DFT results

## body-centered cubic tantalum
RPA@r2SCAN results
total energy with respect to the Pm-3n structure: -40.51 meV per atom